HSE06 gives C at the N position (next to 3 Ga and 3 Y) in GaSc2Y2N5 in R3m (1/15 substitution) a computed largest gap near E_F of 0.935 eV, a computed highest occupied to lowest unoccupied eigenvalue gap of 0.935 eV, a total spin magnetic moment of the cell of 1 Bohr magnetons and a maximum site-projected spin moment of 0.475 Bohr magnetons.

HSE06 gives a neutral missing I atom (site 3 of 3) in In4TlI5 in R-3m (30-site supercell) a computed largest gap near E_F of 1.572 eV and a computed highest occupied to lowest unoccupied eigenvalue gap of 0.000 eV.

HSE06 predicts that Ti at the Nb position in NbAgCs2Se4 in Fddd (1/4 substitution) has a computed largest gap near E_F of 2.270 eV, a computed highest occupied to lowest unoccupied eigenvalue gap of 0.204 eV and a maximum site-projected spin moment of 0.137 Bohr magnetons.

r2SCAN gives CoPSe in Pca21 a computed largest gap near E_F of 1.063 eV and a computed highest occupied to lowest unoccupied eigenvalue gap of 1.063 eV.

HSE06 predicts that Sr at the Ca position in cubic CaSiO3 perovskite (12.5% Sr substitution) has a computed largest gap near E_F of 5.761 eV and a computed highest occupied to lowest unoccupied eigenvalue gap of 5.761 eV.

PBEsol gives B substituting for C (site 1 of 2) in NaLa2C3O9F in P-6m2 (1 in 9) a computed largest gap near E_F of 3.730 eV and a computed highest occupied to lowest unoccupied eigenvalue gap of 0.015 eV.

r²SCANh gives Na at the Ba position in Ba3GeO5 in P-43m (1/12 substitution) a computed largest gap near E_F of 3.606 eV, a computed highest occupied to lowest unoccupied eigenvalue gap of 0.000 eV, a total spin magnetic moment of the cell of 1 Bohr magnetons and a maximum site-projected spin moment of 0.268 Bohr magnetons.

DD-r²SCANH gives MoO3-II a computed largest gap near E_F of 3.855 eV and a computed highest occupied to lowest unoccupied eigenvalue gap of 3.855 eV. Measurements on MoO3 (Pnma) find an optical gap of 3.05 eV (approximate).

HSE06 predicts that hexagonal MoTe2 has a computed largest gap near E_F of 1.196 eV and a computed highest occupied to lowest unoccupied eigenvalue gap of 1.196 eV. In experiments on it, the band gap is 1.0 eV (2H).

rev-vdW-DF2 gives I substituting for Te in W3MoSe6Te2 in Pmm2 (1 in 4) a computed largest gap near E_F of 0.624 eV and a computed highest occupied to lowest unoccupied eigenvalue gap of 0.000 eV.

HSE06 predicts that Tl substituting for In in In2Ga3AlSb6 in P-4m2 (12.5% Tl) (remark: doubtful: the k-mesh, or the interpolation on it, may be too coarse) has a computed largest gap near E_F of 0.546 eV and a computed highest occupied to lowest unoccupied eigenvalue gap of 0.546 eV.

DD-PBE0 gives Cd substituting for Cu in BaCu2O2 in I41/amd (1 in 12) a computed largest gap near E_F of 1.243 eV, a computed highest occupied to lowest unoccupied eigenvalue gap of 1.010 eV, a total spin magnetic moment of the cell of 1 Bohr magnetons and a maximum site-projected spin moment of 0.134 Bohr magnetons.